Calculated properties

| crystal | symmetry | theory | result |
|---|---|---|---|
| Ca₄Mg₃Ag | P4/mmm | r²SCAN | maximum ρλ over the transport axes 13.8 ×10⁻¹⁶ Ω m² |
| La2CuIn7 | P4mm | r²SCAN | free-carrier plasma frequency 3.24 eV; square root of the mean-square Fermi velocity 6.03 ×10⁵ m/s; ρ_0λ product 30.6 ×10⁻¹⁶ Ω m²; minimum plasma frequency 2.10 eV; ω_p,max 3.68 eV; ρ × λ (best axis) 24.8 ×10⁻¹⁶ Ω m² |